crystal, space group, case, experimental value, theory, remark, result
RbTaO3 (rubidium tantalate), "Cmmm, No. 65", -, -, SevenNet-0+D3(BJ) (machine-learned potential), -, shear modulus (Hill average) 69.84 GPa; Young's modulus (Hill average) 179.7 GPa; Poisson's ratio (Hill average) 0.287; longitudinal speed of sound in a polycrystal 5.615 km/s; transverse speed of sound in a polycrystal 3.071 km/s; elastic Debye temperature 422.0 K
Ba4PbTeSe4, I4/m, -, -, PET-OMAD-S (machine-learned potential), -, shear modulus (Hill average) 19.59 GPa; Young's modulus (Hill average) 50.14 GPa; elastic constant C11 78.43 GPa; elastic constant C12 21.75 GPa; elastic constant C13 11.98 GPa; elastic constant C33 92.92 GPa
BaSr7Au4, P3m1, -, -, SevenNet-l3i5 (machine-learned potential), -, shear modulus (Hill average) 8.27 GPa; Young's modulus (Hill average) 22.08 GPa; highest zone-centre vibration of the computed cell 109.1 cm⁻¹; energy of mixing from Ba2Au and Sr2Au in the P-3m1 structure 4.055 meV/atom; Poisson's ratio (Hill average) 0.335; longitudinal speed of sound in a polycrystal 2.661 km/s
PtNb7, "I4/mmm, No. 139", -, -, MACE-MPA-0 (machine-learned potential), -, shear modulus (Hill average) 50.29 GPa; Young's modulus (Hill average) 140.0 GPa; elastic constant C11 280.9 GPa; elastic constant C12 203.9 GPa; elastic constant C13 165.6 GPa; elastic constant C33 315.6 GPa
In2Pt2AgCd, "P-4m2, No. 115", -, -, PET-OMAD-S (machine-learned potential), -, shear modulus (Hill average) 10.72 GPa; Young's modulus (Hill average) 31.06 GPa; elastic constant C11 116.1 GPa; elastic constant C12 95.21 GPa; elastic constant C13 94.85 GPa; elastic constant C33 116.2 GPa
SiO2 (silicon(IV) oxide), "C222_1, No. 20", at 6 GPa, "SiO2 (amorphous) at ambient pressure: Poisson's ratio = 0.17; SiO2 (amorphous, fused quartz) at ambient pressure: shear modulus = 31 GPa (293 K); SiO2 (quartz, P3121) at ambient pressure: Young's modulus = 76 GPa (single crystal, whisker, along whisker axis)", r²SCAN, -, shear modulus (Hill average) 24.31 GPa; Young's modulus (Hill average) 63.20 GPa; Poisson's ratio (Hill average) 0.300
MgCaSrAsP, "Cmc2_1, No. 36", -, -, r²SCAN, -, shear modulus (Hill average) 33.21 GPa; Young's modulus (Hill average) 80.72 GPa; Poisson's ratio (Hill average) 0.215; longitudinal speed of sound in a polycrystal 5.235 km/s; transverse speed of sound in a polycrystal 3.153 km/s
V2Ta2CN3, "P3m1, No. 156", -, -, MACE-MPA-0 (machine-learned potential), -, shear modulus (Hill average) 93.66 GPa; Young's modulus (Hill average) 254.7 GPa; elastic constant C11 511.9 GPa; elastic constant C12 222.6 GPa; elastic constant C13 179.6 GPa; elastic constant C33 537.0 GPa
Na2InGaSe4, I-4, -, -, PET-OMAD-S (machine-learned potential), -, shear modulus (Hill average) 6.39 GPa; Young's modulus (Hill average) 17.69 GPa; elastic constant C11 53.29 GPa; elastic constant C12 24.00 GPa; elastic constant C13 24.56 GPa; elastic constant C33 21.55 GPa
Na2FrAsTe4, "I-42m, No. 121", -, -, PET-MAD-S 1.6 (machine-learned potential), -, shear modulus (Hill average) 4.90 GPa; Young's modulus (Hill average) 13.40 GPa; elastic constant C11 31.76 GPa; elastic constant C12 16.19 GPa; elastic constant C13 11.17 GPa; elastic constant C33 18.92 GPa
RaSrSTe, R3m, -, -, PET-MAD-S 1.6 (machine-learned potential), -, shear modulus (Hill average) 17.93 GPa; Young's modulus (Hill average) 46.58 GPa; elastic constant C11 59.77 GPa; elastic constant C12 25.00 GPa; elastic constant C13 30.79 GPa; elastic constant C33 54.81 GPa
ordered Mg0.5Zn0.5KH3, "Fm-3m, No. 225", -, -, GGA-PBEsol, -, shear modulus (Hill average) 33.96 GPa; Young's modulus (Hill average) 80.44 GPa; elastic constant C11 72.72 GPa; elastic constant C12 27.38 GPa; elastic constant C44 44.52 GPa; highest zone-centre vibration of the computed cell 1362 cm⁻¹
Ga2Mn2Ge, "P-3m1, No. 164", -, -, SevenNet-0 (machine-learned potential), -, shear modulus (Hill average) 20.76 GPa; Young's modulus (Hill average) 57.62 GPa; elastic constant C11 120.3 GPa; elastic constant C12 77.11 GPa; elastic constant C13 55.90 GPa; elastic constant C33 149.9 GPa
GaB2P3, "P3m1, No. 156", -, -, SevenNet-0 (machine-learned potential), -, shear modulus (Hill average) 46.86 GPa; Young's modulus (Hill average) 124.3 GPa; elastic constant C11 181.2 GPa; elastic constant C12 86.25 GPa; elastic constant C13 82.61 GPa; elastic constant C33 210.4 GPa
MgCu2GeSe4, "I-4, No. 82", -, -, SevenNet-l3i5 (machine-learned potential), -, shear modulus (Hill average) 18.41 GPa; Young's modulus (Hill average) 49.90 GPa; elastic constant C11 73.66 GPa; elastic constant C12 49.27 GPa; elastic constant C13 49.89 GPa; elastic constant C33 72.80 GPa
Co3Ni, "Pmmm, No. 47", -, -, MACE-MPA-0 (machine-learned potential), -, shear modulus (Hill average) 113.6 GPa; Young's modulus (Hill average) 289.8 GPa; Poisson's ratio (Hill average) 0.276; longitudinal speed of sound in a polycrystal 6.405 km/s; transverse speed of sound in a polycrystal 3.564 km/s; elastic Debye temperature 532.4 K
NaO3 (sodium ozonide), "P2_1, No. 4", -, -, MACE-MPA-0 (machine-learned potential), -, shear modulus (Hill average) 4.29 GPa; Young's modulus (Hill average) 11.82 GPa; Poisson's ratio (Hill average) 0.379; longitudinal speed of sound in a polycrystal 3.340 km/s; transverse speed of sound in a polycrystal 1.475 km/s; elastic Debye temperature 201.2 K
ordered GaSb0.2As0.8, "I-4, No. 82", -, -, MACE-MPA-0 (machine-learned potential), -, shear modulus (Hill average) 29.15 GPa; Young's modulus (Hill average) 74.57 GPa; elastic constant C11 87.84 GPa; elastic constant C12 36.04 GPa; elastic constant C13 45.35 GPa; elastic constant C33 77.15 GPa
ordered Cs0.5Rb0.5Na0.25Li0.75S, "Fmm2, No. 42", -, -, PET-OMat-S (machine-learned potential), -, shear modulus (Hill average) 12.24 GPa; Young's modulus (Hill average) 30.48 GPa; Poisson's ratio (Hill average) 0.245; longitudinal speed of sound in a polycrystal 3.396 km/s; transverse speed of sound in a polycrystal 1.973 km/s; elastic Debye temperature 217.8 K
GaSc3O, "P6_3/mmc, No. 194", -, -, GGA-PBEsol, -, shear modulus (Hill average) 65.26 GPa; Young's modulus (Hill average) 160.1 GPa; elastic constant C11 196.7 GPa; elastic constant C12 50.26 GPa; elastic constant C13 45.52 GPa; elastic constant C33 201.4 GPa
Zn2OsY3, "P4/mmm, No. 123", -, -, PET-OMat-S (machine-learned potential), -, shear modulus (Hill average) 36.39 GPa; Young's modulus (Hill average) 93.29 GPa; elastic constant C11 127.2 GPa; elastic constant C12 51.34 GPa; elastic constant C13 51.06 GPa; elastic constant C33 89.16 GPa
Ag3FrS2, "P-3m1, No. 164", -, -, PET-MAD-S 1.6 (machine-learned potential), doubtful: it relaxed to a cell whose proportions differ from the given one's by over 8%, shear modulus (Hill average) 8.51 GPa; Young's modulus (Hill average) 21.41 GPa; elastic constant C11 27.87 GPa; elastic constant C12 10.18 GPa; elastic constant C13 10.10 GPa; elastic constant C33 18.50 GPa
InZrCu4, F-43m, -, -, MACE-MPA-0 (machine-learned potential), -, shear modulus (Hill average) 43.07 GPa; Young's modulus (Hill average) 115.2 GPa; elastic constant C11 160.7 GPa; elastic constant C12 97.09 GPa; elastic constant C44 52.77 GPa; Poisson's ratio (Hill average) 0.338
HfOsCoGa, F-43m, -, -, HSE, -, shear modulus (Hill average) 121.6 GPa; Young's modulus (Hill average) 307.6 GPa; elastic constant C11 358.0 GPa; elastic constant C12 147.6 GPa; elastic constant C44 134.0 GPa; Poisson's ratio (Hill average) 0.265